formula & system & functional & remark & result \\
\hline
amorphous SiO2 with 4.1 OH per nm² & reaction C8H11O2Si* + H2O → C8H12O3Si + H* at a full inhibitor layer of trimethoxy(phenyl)silane (bound by SiPh(OMe)3 + H* → SiC8H11O2* + CH4O; 2.1 per nm²), 1.45 nm² cell, gas at 10 Pa & transition-state theory on r2SCAN+rVV10 & this method missed its lab check on layers' densities and losses; a higher saddle may lie on the way; one patch of a glass that a learned potential made; the slab has a lower form & log10 of the net rate per site in s⁻¹, ignoring competing reactions (150 °C) -10.7; log10 of the net rate per site in s⁻¹, ignoring competing reactions (250 °C) -8.7; log10 of the net rate per site in s⁻¹, ignoring competing reactions (350 °C) -7.3; log10 of the net rate per site in s⁻¹, ignoring competing reactions (450 °C) -6.2 \\
clean W(110) surface & reaction [C4H9S]* + AlMe2(OiPr) → Me* + [C4H9S]AlMe(OiPr) (AlMe2(OiPr) = isopropoxodimethylaluminium) at a full inhibitor layer of butanethiol (bound by BuSH → C4H9S* + ½ H2; 6.1 per nm²), less one molecule per cell,, 1.48 nm² surface unit cell, gas-phase pressure of 10 Pa & transition-state theory on rev-vdW-DF2//r2SCAN+rVV10 & not checked against measurements; from a constrained structure, not a true saddle; the reference layer relaxed to a lower form; with estimated vibrations & log10 of the net rate per site in s⁻¹, ignoring competing reactions (150 °C) -14.4; log10 of the net rate per site in s⁻¹, ignoring competing reactions (250 °C) -10.7; log10 of the net rate per site in s⁻¹, ignoring competing reactions (350 °C) -8.3 \\
a-HfO2 with a surface OH coverage of 6.7 per nm² & reaction O-H* + HfCpCl3 → O-HfCl3* + CpH (HfCpCl3 = trichloro(cyclopentadienyl)hafnium) at a full inhibitor layer of (dimethylamino)trimethylsilane (bound by SiMe3(NMe2) + H* → SiC3H9* + C2H7N; 2.5 per nm²), 1.19 nm² surface unit cell, gas-phase pressure of 10 Pa & transition-state theory on optB88-vdW//r2SCAN+rVV10 & not checked against measurements; one patch of a glass that a learned potential made; with estimated vibrations & log10 of the rate constant of the reaction from the adsorbed state in s⁻¹ (250 °C) -4.4 \\
clean Cu(111) surface & reaction [C4H9S]* + AlH3(NMe3) → H* + [C4H9S]AlH2(NMe3) (AlH3(NMe3) = trihydrido(trimethylamine)aluminium) at a full inhibitor layer of butanethiol (bound by BuSH → C4H9S* + ½ H2; 6.1 per nm²), less one molecule per cell,, 1.48 nm² surface unit cell, gas-phase pressure of 10 Pa & transition-state theory on optB88-vdW//r2SCAN+rVV10 & not checked against measurements; from a constrained structure, not a true saddle; the top may be a constrained point on the way into the layer; with estimated vibrations & Arrhenius activation energy of the reaction from the adsorbed state (250 °C) 0.44 eV; log10 of the rate constant of the reaction from the adsorbed state in s⁻¹ (250 °C) 7.9; log10 of the reverse rate constant in s⁻¹ (250 °C) 4.7; log10 of the reaction probability per collision (250 °C) -5.0 \\
clean TiN(100) surface & HfCl4 adsorbed on a full inhibitor layer of aniline (bound by aniline → C6H6N* + ½ H2; 4.5 per nm²), less one molecule per cell,, 1.78 nm² surface unit cell, gas-phase pressure of 10 Pa & transition-state theory on optB88-vdW//r2SCAN+rVV10 & not checked against measurements; with estimated vibrations & log10 of the equilibrium fractional coverage by the intact molecule, ignoring reactions (250 °C) -7.4 \\
bare Ru(0001) & tris(acetylacetonato)ruthenium adsorbed on a full inhibitor layer of butanethiol (bound by BuSH → C4H9S* + ½ H2; 5.7 per nm²), less one molecule per cell,, 1.57 nm² cell & r2SCAN+rVV10 & not checked against measurements & molecular adsorption energy (negative if bound) -0.91 eV \\